Q: What does PBEsol give for a (0 0 1) slab of CsZnBr₃ in C2/m (5.8 Å slab)?
A: The E_vac − E_CBM is 2.2 eV.

Q: What does r2SCAN give for a (101̄0) slab of Ba₂SrS₃ in P3̄m1 (7.6 Å slab)?
A: The E_vac − E_CBM is 2.3 eV.

Task: estimate the HSE06 result for a (112̄0) slab of KZnP in P6₃/mmc (6.1 Å slab).
Answer: E_vac − E_CBM 2.6 eV

Task: estimate the rev-vdW-DF2 result for a 2D slab of Hf₂Ti₂SnS₁₀ in C2/m (number of layers: 2).
Answer: E_vac − E_CBM 6.0 eV